formula  space group  system  functional  remark  result
C16H8Te3  P212121  -  PBE0-1/3  -  calculated direct band gap 4.012 eV
TiFe4Al8  I4/mmm  P = 5 GPa  PBEsol+DMFT  -  calculated energy band gap 0.00 eV
TaV2Ge2  P4/mbm  -1% uniaxial strain along [100]  r²SCAN  -  reflectance at 589 nm 53.01 %; index of refraction at 589 nm 3.191; 589 nm extinction coefficient 3.099; index of refraction at 193 nm 2.371; 193 nm extinction coefficient 2.526
TiHfN2  R-3m  at 8 GPa  PET-MAD-S 1.6 (machine-learned potential)  -  cell volume per atom 10.3 Å3/atom
CsCoS2  R3m  -  HSE  -  calculated direct band gap 2.339 eV; polycrystalline shear modulus in the Voigt-Reuss-Hill approximation 43.72 GPa; E_VRH 107.9 GPa; elastic constant C11 144.4 GPa; elastic constant C12 38.33 GPa; elastic constant C13 27.98 GPa
Rh3Co4Ru  Cm  -  GGA-PBEsol  -  magnetization M 0.69 Bohr magnetons per atom
Hf4Pt3Pd  Pm  -  GGA-PBEsol  without LO-TO splitting  highest Γ-point phonon frequency 172 cm⁻¹
YHfSb  P4/nmm  -  WC  -  mean density of states in a window of roughly ±0.2 eV centred on EF 0.833 states/eV per atom; polycrystalline shear modulus in the Voigt-Reuss-Hill approximation 43.73 GPa; E_VRH 113.7 GPa; elastic constant C11 129.0 GPa; elastic constant C12 88.51 GPa; elastic constant C13 62.56 GPa
ReCo3  P63/mmc  fixed ReIr3 cell  optB88-vdW  doubtful  mean density of states in a window of roughly ±0.2 eV centred on EF 1.266 states/eV per atom
RbLiTiF6  P312  -  HLE17  -  calculated energy band gap 4.94 eV
NbSe2Cl2  -  nanosheet, uniaxial strain of +1% in the sheet plane, transverse to the shortest primitive vector  HLE17  -  electron affinity χ 5.48 eV
RuCoAg2Al6  P3m1  -1.2% biaxial strain in the (10-10) plane  r²SCAN  -  cell volume per atom 15.6 Å3/atom